According to HSE06 on r2SCAN geometries, an O atom (bonded to 3 In and 1 Zn; 3.93 Å from the defect) at interstitial H (charge -1; as H on metal; nearest metals In at 1.9 Å, In at 2.0 Å, In at 2.9 Å, Zn at 3.1 Å and Zn at 3.4 Å) in amorphous In-Zn mixed oxide with a molar In-to-Zn ratio of 5:1 (remark: such values missed their lab check; a learned potential made the glass; usually not the lowest form at this charge) has a quadrupole coupling C_Q of ¹⁷O of -2.63 MHz.
At the LAK on r2SCAN geometries level, an O atom (bonded to 2 Ga and 2 Zn; 3.57 Å from the defect) at an O vacancy with one H 2.5 Å away (charge -1; as H on metal; the missing O was bonded to 1 Ga and 2 Zn; the metals nearest to the vacant site are Ga at 1.6 Å, Zn at 1.7 Å, Zn at 2.2 Å, Ga at 2.9 Å and Ga at 3.3 Å) in amorphous Ga-Zn mixed oxide with a molar Ga-to-Zn ratio of 1:1 (remark: such values missed their lab check; a learned potential made the glass; metals trap two of the electrons) shows a quadrupole coupling C_Q of ¹⁷O of -3.05 MHz.
According to r²SCAN, an O atom (bonded to 3 Ga at 1.83 to 2.01 Å) (the highest in coupling of 5 such) in amorphous Ga2O3 (defect-free, quenched sample 6) (remark: such values missed their lab check; a learned potential made the glass) has a quadrupole coupling C_Q of ¹⁷O of 6.32 MHz and a field-gradient asymmetry η of 0.33.
At the HSE06 on r2SCAN geometries level, an O atom (bonded to 3 Ga; to 3 Ga and 1 Zn without the defect; 3.07 Å from the defect) at an O vacancy (charge +2; the missing O was bonded to 1 In, 1 Ga and 1 Zn; nearest metals Ga at 2.0 Å, Zn at 2.3 Å, In at 2.8 Å, Ga at 3.1 Å and Zn at 3.1 Å) in amorphous In-Ga-Zn-O (In:Ga:Zn = 1:4:1) (remark: such values missed their lab check; a learned potential made the glass; includes a lasting rearrangement of the glass) shows a quadrupole coupling C_Q of ¹⁷O of 5.98 MHz.
At the LAK on r2SCAN geometries level, an O atom (bonded to 2 Ga and 1 Zn; 3.89 Å from the defect) at interstitial H (charge -1; as H on metal; nearest metals Ga at 1.6 Å, Ga at 2.1 Å, Ga at 2.5 Å, Ga at 3.0 Å and Ga at 3.7 Å) in amorphous Ga-Zn mixed oxide with a molar Ga-to-Zn ratio of 5:1 (remark: such values missed their lab check; a learned potential made the glass; usually not the lowest form at this charge; includes a lasting rearrangement of the glass) shows a quadrupole coupling C_Q of ¹⁷O of 4.60 MHz.
At the HSE06 on r2SCAN geometries level, an O atom (bonded to 2 In and 2 Ga; to 1 In and 2 Ga without the defect; 2.85 Å from the defect) at an O vacancy with one H 2.6 Å away (charge -1; as H on metal; the missing O was bonded to 2 In and 1 Ga; the metals nearest to the vacant site are In at 1.4 Å, In at 1.9 Å, Ga at 2.2 Å, In at 3.4 Å and In at 3.4 Å) in amorphous In-Ga mixed oxide with a molar In-to-Ga ratio of 2:1 (remark: such values missed their lab check; a learned potential made the glass; metals trap two of the electrons, and in HSE06 such forms are almost never as stable as charge +1) shows a quadrupole coupling C_Q of ¹⁷O of 2.52 MHz.
At the r²SCAN level, an O atom (bonded to 1 In and 4 Zn; to 1 In and 3 Zn without the defect; 2.97 Å from the defect) at interstitial H (charge -1; as a hydroxyl; nearest metals Zn at 2.4 Å, In at 2.5 Å, Zn at 2.6 Å, In at 2.7 Å and Zn at 2.7 Å) in amorphous In-Zn mixed oxide with a molar In-to-Zn ratio of 1:2 (remark: such values missed their lab check; a learned potential made the glass; it may ionize in a larger cell; metals trap two of the electrons, and in HSE06 such forms are almost never as stable as charge +1) shows a quadrupole coupling C_Q of ¹⁷O of -2.85 MHz and a field-gradient asymmetry η of 0.86.
At the r²SCAN level, an O atom (bonded to 1 In and 2 Ga at 1.87 to 2.14 Å) in amorphous In-Ga-Zn-O (In:Ga:Zn = 2:3:1) (pristine, quenched model 5) (remark: such values missed their lab check; a learned potential made the glass) shows a quadrupole coupling C_Q of ¹⁷O of 4.87 MHz and a field-gradient asymmetry η of 0.69.
According to r²SCAN, an O atom (bonded to 2 Ga and 1 Zn; 2.79 Å from the defect) at an O vacancy with one H 2.2 Å away (charge -1; as H on metal; the missing O was bonded to 2 Ga and 1 Zn; the metals nearest to the vacant site are Ga at 1.2 Å, Zn at 1.9 Å, Ga at 2.4 Å, Ga at 2.7 Å and Zn at 3.1 Å) in amorphous Ga-Zn mixed oxide with a molar Ga-to-Zn ratio of 2:1 (remark: such values missed their lab check; a learned potential made the glass; metals trap two of the electrons) has a quadrupole coupling C_Q of ¹⁷O of 5.96 MHz and a field-gradient asymmetry η of 0.73.
At the HSE06 on r2SCAN geometries level, an O atom (bonded to 3 Ga; 3.10 Å from the defect) at an O vacancy holding one H (charge +1; as H on metal; the missing O was bonded to 1 In and 2 Ga; nearest metals Ga at 1.7 Å, Ga at 1.8 Å, In at 2.6 Å, Ga at 3.3 Å and In at 3.7 Å) in amorphous In-Ga mixed oxide with a molar In-to-Ga ratio of 1:5 (remark: such values missed their lab check; a learned potential made the glass) shows a quadrupole coupling C_Q of ¹⁷O of 5.59 MHz.
At the r²SCAN level, an O atom (bonded to 2 In and 2 Zn at 1.99 to 2.37 Å) in amorphous In-Zn mixed oxide with a molar In-to-Zn ratio of 2:1 (pristine, quenched model 7) (remark: such values missed their lab check; a learned potential made the glass) shows a quadrupole coupling C_Q of ¹⁷O of 3.47 MHz and a field-gradient asymmetry η of 0.73.
According to HSE06 on r2SCAN geometries, an O atom (bonded to 1 In and 3 Ga; 3.63 Å from the defect) at an O vacancy holding two H (charge 0; as two H on metals; the missing O was bonded to 2 In and 2 Ga; nearest metals Ga at 1.6 Å, Ga at 1.9 Å, In at 2.9 Å, In at 3.4 Å and In at 3.5 Å) in amorphous In-Ga-Zn-O (In:Ga:Zn = 3:2:1) (remark: such values missed their lab check; a learned potential made the glass; includes a lasting rearrangement of the glass) has a quadrupole coupling C_Q of ¹⁷O of 1.98 MHz.
According to HSE06 on r2SCAN geometries, an O atom (of a hydroxyl; neighbours Zn at 1.95 Å (which has 4 O), Zn at 1.95 Å (4 O), In at 2.64 Å (4 O); H at 0.979 Å; 0.98 Å from the defect) at interstitial H (charge -1; as a hydroxyl; nearest metals Zn at 2.3 Å, Zn at 2.4 Å, Ga at 2.6 Å, Zn at 2.8 Å and Ga at 3.1 Å) in amorphous In-Ga-Zn-O (In:Ga:Zn = 1:2:1) (remark: such values missed their lab check; a learned potential made the glass; metals trap two of the electrons, and in HSE06 such forms are almost never as stable as charge +1; the sign means little, as η is near 1) has a quadrupole coupling C_Q of ¹⁷O of 6.06 MHz and a field-gradient asymmetry η of 0.79.
At the HSE06 on r2SCAN geometries level, an O atom (bonded to 4 Zn at 1.91 to 1.99 Å) in amorphous In-Zn mixed oxide with a molar In-to-Zn ratio of 1:3 (pristine, quenched model 7) (remark: such values missed their lab check; a learned potential made the glass) shows a quadrupole coupling C_Q of ¹⁷O of 3.10 MHz.
According to HSE06 on r2SCAN geometries, an O atom (bonded to 1 Ga and 2 Zn; 2.95 Å from the defect) at an O vacancy (charge +2; the missing O was bonded to 1 Ga and 3 Zn; nearest metals Ga at 1.8 Å, Zn at 2.2 Å, Zn at 2.3 Å, Zn at 2.3 Å and Zn at 3.1 Å) in amorphous Ga-Zn mixed oxide with a molar Ga-to-Zn ratio of 1:2 (remark: such values missed their lab check; a learned potential made the glass) has a quadrupole coupling C_Q of ¹⁷O of 6.18 MHz.
At the LAK on r2SCAN geometries level, an O atom (bonded to 4 Ga; 3.60 Å from the defect) at interstitial H (charge +1; as a hydroxyl; nearest metals Ga at 2.3 Å, Ga at 2.7 Å, In at 2.7 Å, Ga at 2.8 Å and Ga at 2.9 Å) in amorphous In-Ga mixed oxide with a molar In-to-Ga ratio of 1:2 (remark: such values missed their lab check; a learned potential made the glass; includes a lasting rearrangement of the glass) shows a quadrupole coupling C_Q of ¹⁷O of -3.52 MHz.